DFT results

Compound & Space group & Method & Remark & Energy of mixing from SnSi5C6 and SnGe5C6 in the Cm structure [meV/atom] \\
\hline
monoclinic SnSi$_2$Ge$_3$C$_6$ & Cm & SCAN & doubtful: it includes the strain energy of another functional's geometry & 9.302 \\
monoclinic SnSiGe$_4$C$_6$ & Cm & SCAN & doubtful: it includes the strain energy of another functional's geometry & 12.65 \\